Computed values

Be₂Hg₈Se₆TeS₃ (C2) by OFR2 (remark: doubtful: it includes the strain energy of another functional's geometry) → energy of mixing from BeHg4Se3Te2 and BeHg4Se3S2 in the Imm2 structure 5.437 meV/atom